We ran RPBE on rescaled PBEsol geometries on an atomic P adsorbate on the (111)-oriented surface of copper (space group Fm-3m, No. 225) (bulk-terminated (557) vicinal, 12.4 Å terraces, A step (square-microfacet close-packed step), step-bound P, P spacing 7.6 Å along the step, 2 foot + 2 edge + 1 terrace Cu neighbours) (remark: not checked against measurements) and found that its energy relative to the most stable terrace site is -0.78 eV.